DFT results

Calculations on Rh2NiBa2 in Immm with r2SCAN yield a Ni NQCC (absolute value) of 12.4 MHz, a highest ν_NQR(Ni) of 6.92 MHz, an electric field gradient Vzz at Rh of -0.83 ×10²¹ V/m² and an EFG asymmetry (Rh) of 0.59.
Calculations on Pb2KCs3F9 in P-3m1 with r2SCAN yield a theoretical band-gap energy (incl. SOC) of 0.00 eV.